First-principles data

Crystal  Space group  Method  Remark  Energy relative to the P3m1 phase [meV/atom]
orthorhombic HgPbSe₂  No. 62  WC  doubtful: it includes the strain energy of another functional's geometry  -4.86
15R-ZnS  -  PET-OMat-S+D3(BJ) (machine-learned potential)  -  1.47